Simulation summary

## amorphous In-Zn-O (In:Zn = 1:1) containing one interstitial O2 molecule, at a site beside a void where it rests at charge 0 as a triplet O2 molecule, with O bonded to In at 2.60 Å, and O bonded to Zn at 2.29 Å, Zn at 2.40 Å, Fermi level at the conduction band minimum, against O2 gas
DD-PBE0 results
remark: a learned potential made the glass; not checked against measurements, and a related check on crystals missed; without dispersion; one site in one model; includes a lasting rearrangement of the glass
formation energy (charge -1): 0.75 eV

## (0001) surface of ruthenium with every fcc hollow occupied by one hydrogen atom, N atom (in C6H19N2Si, which has no bond to the surface; bonded to 2 C and Si) of reacted SiMe2(NMe2)2 (turned into C6H19N2Si (with H from the slab, with no bond to the surface)), coverage 0.99 × 10¹⁴ cm⁻²
r2SCAN ΔSCF on r2SCAN+rVV10 geometries results
remark: its lab check passed, but had no case like this; other products may be lower; the hole is probably overscreened in this small cell; a charge-transfer final state, so the main line may lie higher
core-level N 1s binding energy (from the Fermi level, calibrated to one measured line): 400.41 eV

## F on O's site in amorphous InGaZnO4 (cooled at 3 K/ps), at an O site originally bonded to Ga at 1.84 Å, Ga at 1.86 Å, In at 2.20 Å, Fermi level at the conduction band minimum, against ½F2 and ½O2
HISS results
remark: a learned potential made the glass; not checked against measurements; one site in one model
formation energy (charge +1): 0.49 eV
formation energy (charge -1): 1.16 eV

## gaseous HfF(NMe2)2, name: bis(dimethylamido)fluorohafnium
ωB97X-D3(BJ) results
Hf-F distance: 1.936 Å
Hf-N distance (center to ligand): 2.026 Å
F-Hf-N angle: 119 degrees
N-Hf-N angle: 122 degrees